{"formula": "orthorhombic AgCuS(100) on top of orthorhombic La₃TaO₇(110)", "xc": "r2SCAN+rVV10 with HSE06 band edges", "valence-band edge of AgCuS above that of La₃TaO₇ [eV]": 2.00, "conduction-band edge of AgCuS above that of La₃TaO₇ [eV]": -1.80}
{"formula": "TiO₂(112) (I4₁/amd) on top of cubic SrTiO₃(100)", "xc": "r2SCAN+rVV10 with HSE06 band edges", "valence-band edge of TiO₂ above that of SrTiO₃ [eV]": -0.332, "conduction-band edge of TiO₂ above that of SrTiO₃ [eV]": -0.0753, "experiment": "the interface of SrTiO3 with TiO2 (anatase): valence band offset 0.2 eV (TiO2's edge is the higher)"}
{"formula": "C-type Pr₂O₃(110) on top of cubic ZnGa₂O₄(110)", "xc": "r2SCAN+rVV10 with HSE06 band edges", "remark": "4f levels left out", "valence-band edge of Pr₂O₃ above that of ZnGa₂O₄ [eV]": 0.773, "conduction-band edge of Pr₂O₃ above that of ZnGa₂O₄ [eV]": 1.40}
{"formula": "tetragonal Cu₂HgGeS₄(001) on top of tetragonal InGaP₂(001) [zincblende (100)]", "xc": "r2SCAN+rVV10 with HSE06 band edges", "valence-band edge of Cu₂HgGeS₄ above that of InGaP₂ [eV]": -0.859, "conduction-band edge of Cu₂HgGeS₄ above that of InGaP₂ [eV]": -1.56}
{"formula": "orthorhombic LaGaO₃(001) on top of tetragonal CuInS₂(110), coincidence cell 2", "xc": "r2SCAN+rVV10 with HSE06 band edges", "valence-band edge of LaGaO₃ above that of CuInS₂ [eV]": -2.26, "conduction-band edge of LaGaO₃ above that of CuInS₂ [eV]": 2.06}
{"formula": "tetragonal InGaSb₂(100) [zincblende (110)] on top of rock-salt MgO(100), coincidence cell 2", "xc": "r2SCAN+rVV10 with HSE06 band edges", "valence-band edge of InGaSb₂ above that of MgO [eV]": 2.25, "conduction-band edge of InGaSb₂ above that of MgO [eV]": -4.33}
{"formula": "tetragonal La₂Pd₂O₅(110) on top of hexagonal MoS₂(0001), coincidence cell 2", "xc": "r2SCAN+rVV10 with HSE06 band edges", "valence-band edge of La₂Pd₂O₅ above that of MoS₂ [eV]": -0.237, "conduction-band edge of La₂Pd₂O₅ above that of MoS₂ [eV]": 1.18}
{"formula": "I4mm BaSrTi2O6(100) [perovskite (110)] on Pm-3m CsCl(110)", "xc": "r2SCAN+rVV10 with HSE06 band edges", "valence-band edge of BaSrTi₂O₆ above that of CsCl [eV]": 1.16, "conduction-band edge of BaSrTi₂O₆ above that of CsCl [eV]": -2.12}
{"formula": "rhombohedral AgScO₂(0001) on top of tetragonal InGaP₂(112) [zincblende (110)]", "xc": "r2SCAN+rVV10 with HSE06 band edges", "valence-band edge of AgScO₂ above that of InGaP₂ [eV]": -0.539, "conduction-band edge of AgScO₂ above that of InGaP₂ [eV]": 1.20}
{"formula": "P42/nmc ZrO2(100) on P21/c Mg3P2O8(011)", "xc": "r2SCAN+rVV10 with HSE06 band edges", "valence-band edge of ZrO₂ above that of Mg₃P₂O₈ [eV]": 0.572, "conduction-band edge of ZrO₂ above that of Mg₃P₂O₈ [eV]": -0.980}
{"formula": "cubic PbSe(100) on top of orthorhombic ScAlN₂(010) [wurtzite (10-10)]", "xc": "r2SCAN+rVV10 with HSE06 band edges", "valence-band edge of PbSe above that of ScAlN₂ [eV]": 1.23, "conduction-band edge of PbSe above that of ScAlN₂ [eV]": -2.67}
{"formula": "TiO₂(101) (I4₁/amd) on top of cubic ZnS(110)", "xc": "r2SCAN+rVV10 with HSE06 band edges", "valence-band edge of TiO₂ above that of ZnS [eV]": -2.12, "conduction-band edge of TiO₂ above that of ZnS [eV]": -1.93}
{"formula": "R-3m RbErO2(10-14) on Fd-3m La2Hf2O7(110)", "xc": "r2SCAN+rVV10 with HSE06 band edges", "remark": "4f levels left out", "valence-band edge of RbErO₂ above that of La₂Hf₂O₇ [eV]": 1.01, "conduction-band edge of RbErO₂ above that of La₂Hf₂O₇ [eV]": 0.197}
{"formula": "rhombohedral RbTmO₂(101̄4) on top of hexagonal MoSe₂(0001), coincidence cell 2", "xc": "r2SCAN+rVV10 with HSE06 band edges", "remark": "4f levels left out", "valence-band edge of RbTmO₂ above that of MoSe₂ [eV]": -0.119, "conduction-band edge of RbTmO₂ above that of MoSe₂ [eV]": 3.60}
{"formula": "SnSe(010) (Cmcm) on top of hexagonal AlN(101̄0)", "xc": "r2SCAN+rVV10 with HSE06 band edges", "valence-band edge of SnSe above that of AlN [eV]": 2.32, "conduction-band edge of SnSe above that of AlN [eV]": -2.84}
{"formula": "cubic Gd₂O₃(110) on top of tetragonal BaSrTi₂O₆(100) [perovskite (110)]", "xc": "r2SCAN+rVV10 with HSE06 band edges", "remark": "4f levels left out", "valence-band edge of Gd₂O₃ above that of BaSrTi₂O₆ [eV]": 0.0205, "conduction-band edge of Gd₂O₃ above that of BaSrTi₂O₆ [eV]": 2.11}
{"formula": "monoclinic La₂Si₂O₇(001) on top of trigonal CaZn₂P₂(0001)", "xc": "r2SCAN+rVV10 with HSE06 band edges", "valence-band edge of La₂Si₂O₇ above that of CaZn₂P₂ [eV]": -3.40, "conduction-band edge of La₂Si₂O₇ above that of CaZn₂P₂ [eV]": 2.05}
{"formula": "rhombohedral Ga₇Te₁₀(011̄2) on top of cubic CdSe(110)", "xc": "r2SCAN+rVV10 with HSE06 band edges", "valence-band edge of Ga₇Te₁₀ above that of CdSe [eV]": 0.763, "conduction-band edge of Ga₇Te₁₀ above that of CdSe [eV]": 0.860}
{"formula": "Pnma BaCl2(001) on Fd-3m Si(100), fit 2", "xc": "r2SCAN+rVV10 with HSE06 band edges", "valence-band edge of BaCl₂ above that of Si [eV]": -3.35, "conduction-band edge of BaCl₂ above that of Si [eV]": 1.78}
{"formula": "cubic Ge(100) on top of cubic NaCl(100)", "xc": "r2SCAN+rVV10 with HSE06 band edges", "valence-band edge of Ge above that of NaCl [eV]": 4.41, "conduction-band edge of Ge above that of NaCl [eV]": -1.60}
{"formula": "rocksaline MgMoN₂(0001) on top of paraelectric BaAl₂O₄(101̄0), coincidence cell 2", "xc": "r2SCAN+rVV10 with HSE06 band edges", "valence-band edge of MgMoN₂ above that of BaAl₂O₄ [eV]": 5.75, "conduction-band edge of MgMoN₂ above that of BaAl₂O₄ [eV]": 1.39}
{"formula": "P-4m2 Si3Ge(112) [diamond structure (110)] on P63mc AlN(11-20)", "xc": "r2SCAN+rVV10 with HSE06 band edges", "valence-band edge of Si₃Ge above that of AlN [eV]": 3.12, "conduction-band edge of Si₃Ge above that of AlN [eV]": -1.70}
{"formula": "monoclinic HfSe₃(001) on top of orthorhombic Rb₂S₃(100)", "xc": "r2SCAN+rVV10 with HSE06 band edges", "valence-band edge of HfSe₃ above that of Rb₂S₃ [eV]": -0.491, "conduction-band edge of HfSe₃ above that of Rb₂S₃ [eV]": -2.06}
{"formula": "Cmce LaOS(110) on P-3m1 La2O3(01-11)", "xc": "r2SCAN+rVV10 with HSE06 band edges", "valence-band edge of LaOS above that of La₂O₃ [eV]": 2.03, "conduction-band edge of LaOS above that of La₂O₃ [eV]": -0.727}